Simulation summary

Task: estimate the PBEsol result for a freestanding 1.95-nm-diameter nanowire oriented along the [110] direction of Pt (space group Fm-3m, No. 225) (55-atom repeat unit).
Answer: fraction of bulk bonds broken in the ideal cut (bond cutoff 3.32 Å) 13 % and ratio of undercoordinated to total atoms N_uc/N_tot for the ideal bulk truncation 42 %

Q: What does LAK on r2SCAN geometries give for an In atom (bonded to 6 O; 3.85 Å from the defect) at an O vacancy (charge 0; the missing O was bonded to 1 In, 2 Ga and 1 Zn; nearest metals In at 1.4 Å, Ga at 1.8 Å, Zn at 2.5 Å, Ga at 2.5 Å and Ga at 3.5 Å) in amorphous oxide with a metal composition of In:Ga:Zn = 1:2:1 (remark: such values missed their lab check, which had only other elements; a learned potential made the glass)?
A: The ¹¹⁵In quadrupolar coupling constant C_Q is 81 MHz.

Q: What does optB88-vdW//r2SCAN+rVV10 give for MoF6 adsorbed on clean C54-TiSi2(001) (slab cell with a surface area of 1.57 nm²) (remark: not checked against measurements; a lower, reacted state exists; includes a rearrangement of the surface; the adsorbed molecule has a nearly broken bond; the slab has a lower form)?
A: The molecular adsorption energy (negative if bound) is -4.14 eV.

Task: estimate the ωB97M-V//r2SCAN+rVV10 result for the reaction La(THF)* + 3 F* → La vacancy + LaF3(THF)(g) at a top La atom (originally bonded to 9 F) on LaF3(0001) surface (A = 1.33 nm² per surface cell) (remark: not checked against measurements).
Answer: desorption energy (E_des) of the etch product 6.40 eV

Task: estimate the LAK + Boltzmann transport with a constant mean free path result for bcc V (structure optimized with r2SCAN) (remark: the same calculation in r2SCAN missed its lab check).
Answer: Hall carrier concentration n_H at 295 K (from the magnitude of the mean R_H) 8.86 ×10²² cm⁻³ and Hall mobility at 295 K divided by the mean free path in nm 1.93 cm² V⁻¹ s⁻¹

Q: What does scalar-relativistic PBE0 give for an isolated system of one neutral vanadium atom and one neutral cesium atom (collision: head-on, energy: CM frame, electronic state: lowest found) (remark: not checked against measurements)?
A: The distance of closest approach r_0 at E = 1000 eV is 0.616 Å and the distance of closest approach r_0 at E = 3000 eV is 0.4368 Å.

Task: estimate the r2SCAN result for a B substitutional on Si next to a Hf substitutional on Si in α-quartz SiO2 (charge -1, atom: O with 1 B at 1.46 Å and 1 Hf at 1.89 Å, 1.5 Å from the defect).
Answer: ground-state Bader charge of O -1.38 e and defect-induced change in the Bader charge on oxygen 0.24 e

Q: What does rev-vdW-DF2 give for 1,3-cyclohexadiene adsorbed on Rh(111) (chd: 1,3-cyclohexadiene)?
A: The closest C(ads)–Rh(surf) contact is 2.12 Å and the max. C-C bond length (adsorbate) is 1.53 Å.

Q: What does r2SCAN+rVV10 give for a hydroxylated β-Ga2O3(010) slab with terminal and bridging OH densities of 5.8 and 5.8 nm⁻², respectively, plus 2.9 adsorbed HCl per nm² (A = 1.37 nm² per surface cell)?
A: The avg. Bader partial charge, added Cl on 1 Ga is -0.66 e and the average Cl–Ga bond length of added Cl bonded to 1 Ga is 2.273 Å.

Task: estimate the a mean-field microkinetic model on rev-vdW-DF2 (worse than guessing on published processes) result for thermal ALD of TiAl on Al-terminated γ-TiAl(110) from TiCl4, then AlH3(N(CH3)3) (doses: 10 Pa for 2 s then 100 Pa for 10 s, with 5 s purges) (remark: this model missed its lab check; some by-products' volatility is assumed; saturation is unsure, as dense layers rebuild the surface; the cycles deposit an excess of the co-reactant's metal; the amount may depend on the film's assumed reach; the co-reactant alone keeps depositing its own metal).
Answer: net GPC (Al, 400 °C) 7400 atoms/nm² and net GPC (Ti, 400 °C) 0.00 atoms/nm²

Q: What does r2SCAN give for an O atom (bonded to 3 In and 1 Zn; 3.46 Å from the defect) at an O vacancy (charge 0; the missing O was bonded to 1 In, 1 Ga and 1 Zn; nearest metals In at 1.7 Å, Ga at 1.7 Å, Zn at 2.4 Å, Ga at 3.0 Å and Zn at 3.7 Å) in low-density a-InGaZnO4 (ρ = 4.75 g/cm³) (remark: such values missed their lab check; a learned potential made the glass; the sign means little, as η is near 1)?
A: The electric quadrupole coupling constant C_Q of the O-17 nucleus is -2.56 MHz and the electric field gradient asymmetry parameter is 0.99.

Q: What does r2SCAN molecular dynamics give for one impact of a neutral 8 eV He atom on clean W(100) (incident along the normal, on a line that passes 1.27 Å from W at the top and 1.01 Å from W 1.5 Å below the top, slab at 0 K, at the moment of the greatest force on the projectile) (remark: one trajectory, not a mean)?
A: The force felt by the impacting particle is 11.5 eV/Å, the projectile–W nearest-neighbor distance is 1.46 Å, the instantaneous penetration depth of the projectile from the topmost host atom (negative above it) is -0.57 Å and the E_kin of the projectile is 3.59 eV.

Q: What does PBEsol at r2SCAN's lattice give for a B substitutional on Si next to a F substitutional on C in 4H-SiC (4H polytype, charge 0, Cs symmetry, local vibrational mode: the highest of 2, mostly of atoms other than the defect's B and F, in a phonon gap) (remark: its lab check passed, but had no case like this)?
A: The harmonic frequency is 708 1/cm.

Task: estimate the HSE06 on r2SCAN geometries result for an O atom (bonded to 1 In and 3 Zn; 3.40 Å from the defect) at an O vacancy holding one H (charge -1; as H on metal; the missing O was bonded to 1 In and 3 Zn; nearest metals Zn at 1.5 Å, Zn at 1.7 Å, Zn at 1.8 Å, Zn at 2.6 Å and Zn at 2.9 Å) in amorphous In-Zn-O with In:Zn = 1:3 (remark: such values missed their lab check; a learned potential made the glass; metals trap two of the electrons, and in HSE06 such forms are almost never as stable as charge +1).
Answer: electric quadrupole coupling constant C_Q of the O-17 nucleus -2.68 MHz

Q: What does HSE06 + transition-state theory with a kT/h prefactor give for V_O defect in the interface region of Al2O3 on Al0.25Ga0.75N(0001) (0.8 Å into the amorphous Al2O3 from interface 1, the Ga face, (0001), of Al0.25Ga0.75N against Al2O3, total charge 0, reaction: the O vacancy + H2 → 2 H on its cations) (remark: one path at one site in one model; an end point may not be fully relaxed; more than one step, with one saddle converged; the path dips below its end; the products have a lower arrangement; not checked against measurements)?
A: The log10 of the ZPE-corrected reverse rate constant in s⁻¹ at 125 °C is 2.2 and the log10 of the ZPE-corrected reverse rate constant in s⁻¹ at 400 °C is 6.8.

Task: estimate the r2SCAN with HSE06 band edges result for a Cu substitutional on Zr in ordered Hf0.5Zr0.5O2 (space group P21, No. 4) (atomically ordered alloy, growth limit most favourable to defect formation, copper and zirconium chemical potentials of -0.47 and -9.04 eV, respectively, measured from the elements) (remark: not checked against measurements).
Answer: defect formation energy of the +3 charge state for E_F at the valence band edge 1.12 eV, defect formation energy of the +2 charge state for E_F at the valence band edge 1.64 eV, defect formation energy of the +1 charge state for E_F at the valence band edge 2.29 eV, defect formation energy of the 0 charge state for E_F at the valence band edge 3.54 eV, defect formation energy of the -1 charge state for E_F at the valence band edge 4.46 eV and defect formation energy of the -2 charge state for E_F at the valence band edge 6.38 eV

Q: What does HSE06-D3(BJ)//r2SCAN+rVV10 give for the reaction Ru(tmm)(CO)3 → Ru(tmm)(CO)2* + CO (Ru(tmm)(CO)3 = tricarbonyl(trimethylenemethane)ruthenium) at a full inhibitor layer of acetic acid (bound by AcOH + OH* → C2H3O2* + H2O; 6.7 per nm²), less one molecule per cell, on amorphous HfO2 with 6.7 OH per nm² (1.19 nm² cell) (remark: not checked against measurements; a surface atom is drawn up, over an unknown barrier; from a constrained structure, not a true saddle; one patch of a glass that a learned potential made)?
A: The transition-state energy relative to the separated reactants is 4.55 eV, the barrier height measured from the adsorbed state is 5.10 eV and the inhibitor-induced shift in transition-state energy (inhibited minus uninhibited surface, each at its best site) is 3.83 eV.

Q: What does transition-state theory on r2SCAN+rVV10 give for the reaction RuCp2 → Ru(C5H5)* + C5H5* (RuCp2 = bis(cyclopentadienyl)ruthenium) on clean (100)-oriented TiN surface (supercell area 1.16 nm², p_gas = 10 Pa) (remark: this method missed its lab check on sticking probabilities; a structure isn't fully relaxed; with estimated vibrations)?
A: The log10 of the net rate per site in s⁻¹ at 150 °C, ignoring competing reactions is -16.9, the log10 of the net rate per site in s⁻¹ at 250 °C, ignoring competing reactions is -13.6, the log10 of the net rate per site in s⁻¹ at 350 °C, ignoring competing reactions is -11.3 and the log10 of the net rate per site in s⁻¹ at 450 °C, ignoring competing reactions is -9.7.

Q: What does r2SCAN+rVV10 give for the reaction Al-O + HF → Al-F + H-O of one molecule with one Al-O bond in Al2O3 in the amorphous state (attack at the Al of one AlO5 unit, on a typical 1.91 Å bond whose leaving O is shared by 4 Al at 91°, 92° and 156° to it) (remark: this method missed its lab check on reaction energies; a learned potential made the glass; the search is unsure in glasses with a metal; the molecule splits at another bond first; the attacked bond doesn't fully break)?
A: The reaction energy relative to the gas-phase molecule and the pristine glass (negative = exothermic) is 0.17 eV.

Q: What does HSE06-D3(BJ)//r2SCAN+rVV10 give for the reaction AlH* + F* + H2(g) → AlH2* + HF(g) at a top Al atom (originally bonded to 5 F) on α-AlF3(01-12), 5c site (A = 1.92 nm² per surface cell) (remark: not checked against measurements; a state may be metastable)?
A: The energy of reaction for ligand uptake is 2.06 eV.

Q: What does ωB97M-V/SMD//B3LYP-D4 with 12 explicit outer waters give for [Co(C4H4O6)(H2O)3]⁰(aq) (octahedral, quartet, ligand bound by 1 alcohol OH and 2 carboxyl O, protonated at alcohol O and coordinated alcohol O; ligand, in any protonation state: L-tartrate)?
A: The total outer-water charge (IAO) is 0.10 e.

Task: estimate the HSE06 result for a F substitutional on N next to a Ga monovacancy in GaN (charge +1, spin 1, about Cs symmetry, nucleus: N with 3 Ga at 1.87 to 1.88 Å, 3.41 Å from the atom with the most spin) (remark: the ground state is unsure).
Answer: nitrogen-14 hyperfine interaction tensor eigenvalue closest to zero 6.26 MHz, nitrogen-14 hyperfine interaction tensor eigenvalue with the middle absolute value 6.71 MHz, principal ¹⁴N hyperfine coupling constant of largest magnitude 16.2 MHz and part of the ¹⁴N hyperfine constant a_iso due to core-electron spin polarization -3.38 MHz

Q: What does rev-vdW-DF2 give for the elementary step CHOH* → COH* + H* at the Si/Ti-terminated (0001) surface of Ti5Si3 (remark: not checked against measurements; the program warned about an electronic state)?
A: The ΔE_rxn (species adsorbed separately) is -0.81 eV.

Task: estimate the r2SCAN result for C segregated at the Σ7 (321)[-111] symmetric tilt grain boundary in fcc Cu (best interstitial site found, one segregated atom per 0.96 nm² of boundary plane) (remark: this method missed its lab check).
Answer: energy of the segregated solute minus that of the solute on an interstitial site in bulk Cu -0.70 eV